Simulation summary

AlCl₆Cs₂K (Fm-3m); DFT (PBEsol); νH 0.297; polycrystalline longitudinal sound velocity 3.330 km s⁻¹; polycrystalline transverse sound velocity 1.790 km s⁻¹; Debye temperature from elastic wave velocities 192.8 K